At the DFT-PBEsol level, the barium aluminum hafnium oxide BaAl₂HfO₆ (space group R32) (remark: doubtful) shows a mean distance from the Hf site to its 3 nearest neighbours of 2.046 Å.

According to DFT-PBE, the tantalum hafnium vanadium carbide TaHf₂VC₂ (space group Cm) has a mean distance from the Hf site to its 3 nearest neighbours of 2.279 Å.

According to DFT-r2SCAN, the niobium hafnium carbide Nb₄Hf₂C₃ (space group C2/m) has a mean distance from the Hf site to its 3 nearest neighbours of 2.276 Å.

According to DFT-r2SCAN, HfWN (space group Cm) has a mean distance from the Hf site to its 3 nearest neighbours of 2.186 Å.